Simulation summary

compound, system, theory, remark, C_Q(¹¹⁵In) [MHz]
a-InGaZnO₄ (cooling rate 3 K/ps), "In atom (bonded to 6 O at 2.10 to 2.35 Å), defect-free, quenched sample 8", HSE06 on r²SCAN geometries, "such values missed their lab check, which had only other elements; a learned potential made the glass", -237